{"compound": "BaNi4O8", "space_group": "R-3m", "system": "beryllium-on-oxygen substitution (site 1 of 2), 1 out of 16", "method": "GGA-PBEsol", "remark": "doubtful: the cell isn't fully relaxed", "electronic density of states near the Fermi level (within about 0.4 eV) [states/eV per atom]": 0.434, "spin polarization near E_F [%]": 36.37, "net spin magnetic moment per cell [Bohr magnetons]": 6.206, "highest spin magnetic moment among all atomic sites [Bohr magnetons]": 1.494}
{"compound": "CdHgSeTe", "space_group": "Pmc2_1", "method": "Stillinger-Weber (force field)", "volume [Å³ per atom]": 30.8}
{"compound": "Ba2NiF6", "space_group": "P-3m1", "method": "HSE", "lattice parameter along the a axis [Å]": 5.777, "c [Å]": 4.521, "crystal density [g/cc]": 5.684, "⟨d_NN⟩ [Å]": 2.180, "mean separation ⟨d⟩ between barium and its 12 closest neighbors [Å]": 2.837}
{"compound": "Rb2PBr5", "space_group": "I4mm", "system": "(100) surface, 19.3 Å film", "method": "r²SCAN", "surface energy [J m-2]": 0.11}
{"compound": "CaAg2Ga2", "space_group": "P4/nmm", "system": "(100) facet, 4.3 Å thick layer", "method": "WC", "work function φ [eV]": 3.75}
{"compound": "SrAg2GaSn", "space_group": "I4mm", "system": "neutral Sr vacancy, 25-atom cell", "method": "GGA-PBEsol", "electronic density of states near the Fermi level (within about 0.4 eV) [states/eV per atom]": 0.455}
{"compound": "GeSe", "system": "Al substituting for Ge in a sheet, 3.7% Al", "method": "DFT-LDA", "remark": "doubtful", "ionisation energy [eV]": 4.57}
{"compound": "Ba4Sr4Si3Ge", "space_group": "P-43m", "method": "DFT-LDA", "remark": "doubtful: it includes the strain energy of another functional's geometry", "ΔH_mix relative to BaSrSi (F-43m) and BaSrGe (F-43m) [meV/atom]": -0.351}
{"compound": "Rb4KI5", "space_group": "I4/mmm", "method": "HSE", "calculated band-gap energy [eV]": 4.79}
{"compound": "Ag2BiSbSe4", "space_group": "Imma", "method": "HSE", "calculated largest energy gap near the Fermi level [eV]": 0.670, "calculated HOMO-LUMO gap [eV]": 0.670}
{"compound": "Nb2CuSi2", "space_group": "Immm", "method": "HSE", "remark": "doubtful: it includes the strain energy of another functional's geometry", "formation energy per atom [eV per atom]": -0.58}
{"compound": "Zn6S5Se", "space_group": "C222", "system": "neutral selenium self-interstitial, supercell size: 24 atoms, reference: pure elements", "method": "MS-B86bl", "remark": "doubtful: it includes the strain energy of another functional's geometry", "formation energy E_f [eV]": 2.89}
{"compound": "Ga2AlN2As", "space_group": "Pm", "system": "neutral nitrogen-site vacancy (site 1 of 4), supercell size: 24 atoms, reference: pure elements", "method": "SevenNet-0 (machine-learned potential)", "formation energy E_f [eV]": 1.05}
{"compound": "LaNiSb", "space_group": "P6_3/mmc", "system": "(11-20) facet, 10.9 Å thick layer", "method": "WC", "calculated band-gap energy [eV]": 0.00}
{"compound": "Hf6MnSn2", "space_group": "P-62m", "system": "neutral hafnium-site vacancy (13-fold site), periodic cell with 27 atoms", "method": "r²SCAN", "remark": "doubtful: the average over energy may be far from the value at the Fermi level itself, and can even change the other way", "electronic density of states near the Fermi level (within about 0.4 eV) [states/eV per atom]": 0.792}
{"compound": "BaCu3O4", "space_group": "Cmmm", "system": "W substituting for Cu (site 1 of 2), 1 in 12", "method": "r²SCAN", "remark": "doubtful: the moment doesn't fit the electron count, so bands are partly filled on this k-mesh", "calculated HOMO-LUMO gap [eV]": 0.000}
{"compound": "CoCu2Al4", "space_group": "C2/m", "system": "(110) facet, 7.9 Å thick layer", "method": "r²SCAN", "electronic density of states near the Fermi level (within about 0.2 eV) [states/eV per atom]": 0.469}
{"compound": "W2Mo2S5Te3", "space_group": "P3m1", "system": "neutral tellurium-site vacancy (site 2 of 3), periodic cell with 48 atoms", "method": "OFR2", "net spin magnetic moment per cell [Bohr magnetons]": 0.083, "highest spin magnetic moment among all atomic sites [Bohr magnetons]": 0.028}
{"compound": "BeZn3S4", "space_group": "P-43m", "system": "cadmium-on-zinc substitution, 1 out of 12", "method": "PET-OMat-S (machine-learned potential)", "energy of substitution [eV]": 0.57}
{"compound": "L12 PtNi3", "system": "zinc-on-nickel substitution, 1 out of 24", "method": "r²SCAN", "lattice parameter along the a axis [Å]": 3.630, "⟨d_NN⟩ (dopant site, 12-fold coordination) [Å]": 2.592, "relative change in volume per atom [%]": 0.585}
{"compound": "Mg3Cd3Zn2Se8", "space_group": "P-4", "system": "antimony-on-cadmium substitution (site 2 of 2), 1 out of 6", "method": "GGA-PBEsol", "remark": "doubtful", "net spin magnetic moment per cell [Bohr magnetons]": 0.333, "highest spin magnetic moment among all atomic sites [Bohr magnetons]": 0.100}
{"compound": "Zr6GaBi", "space_group": "Pm-3", "system": "germanium-on-gallium substitution, 1 out of 4", "method": "r²SCAN", "lattice parameter along the a axis [Å]": 5.596, "⟨d_NN⟩ (dopant site, 12-fold coordination) [Å]": 3.087, "relative change in volume per atom [%]": -0.212}
{"compound": "CaCu3Se3", "space_group": "R-3", "system": "scandium-on-calcium substitution, 1 out of 4", "method": "r²SCAN", "electronic density of states near the Fermi level (within about 0.4 eV) [states/eV per atom]": 0.552}
{"compound": "Sr4Si3GeF4", "space_group": "Pm", "method": "GGA-PBEsol", "harmonic average of the effective mass of holes over crystal directions [m_0]": 1.092, "ΔH_mix relative to SrGeF (R-3m) and SrSiF (R-3m) [meV/atom]": 2.705}